{"formula": "monoclinic CoGa2F9", "sg": "C2/m", "xc": "r²SCAN+U", "Weiss constant θ [K]": -47}
{"formula": "triclinic Na2FeSnF6", "sg": "P1", "xc": "r²SCAN+U", "Weiss constant θ [K]": 0.10}
{"formula": "monoclinic BaCo(SeO3)2", "sg": "C2/c", "xc": "r²SCAN+U", "Weiss constant θ [K]": -16}
{"formula": "orthorhombic KV(HPO3)2", "sg": "Cmc21", "xc": "r²SCAN+U", "Weiss constant θ [K]": -2.7}
{"formula": "monoclinic Ca2HfWO6", "sg": "P21/c", "xc": "r²SCAN+U", "Weiss constant θ [K]": -29}
{"formula": "rhombohedral Sr3LaMn2Ti2O12", "sg": "R-3m", "xc": "r²SCAN+U", "Weiss constant θ [K]": 542}
{"formula": "hexagonal Y3FeGa3Ge2", "sg": "P-62m", "xc": "r2SCAN meta-GGA", "Weiss constant θ [K]": -1160}
{"formula": "triclinic InV2O6", "sg": "P-1", "xc": "r2SCAN meta-GGA", "Weiss constant θ [K]": 48}